DFT results

formula & system & method & remark & isotropic ²⁹Si hyperfine coupling a [MHz] & axial ²⁹Si hyperfine coupling b (A∥ = a + 2b) [MHz] \\
\hline
Si-I & Ga–Cr complex (Ga$_{Si}$–Cr$_{i}$), charge +1, spin 2, about Cs symmetry, nucleus: Si with 4 Si at 2.33 to 2.41 Å and 1 Cr at 2.54 Å, 2.54 Å from the atom with the most spin & r2SCAN on HSE06 geometries & the isotropic part lacks core polarization & 8.22 & -0.75 \\
4H-SiC & Ti–H complex (Ti$_{Si}$–H$_{i}$), 4H polytype, charge 0, spin 1/2, on the quasi-cubic site of Si, about Cs symmetry, nucleus: Si with 4 C at 1.84 to 1.93 Å, 2.83 Å from the atom with the most spin & PBEsol on HSE06 geometries & this charge is never the stable one; the isotropic part lacks core polarization & -49.4 & -1.02 \\